{"formula": "freestanding (100)-oriented film of GeO2 in the α-PbO2 structure (Pbcn, 6 cation layers thick)", "case": "planes indexed using lattice constants 4.3, 5.3, 4.8 Å, after adsorption of 3 H2O on each face of the 25 Å² cell", "xc": "r2SCAN on r2SCAN+rVV10 geometries", "remark": "not checked against measurements", "energy relative to the bulk rutile (P42/mnm) phase and free H2O at 0 K [meV per cation]": -70.3, "energy of the crystal that it was cut from relative to the bulk rutile (P42/mnm) phase [meV per cation]": 108.8}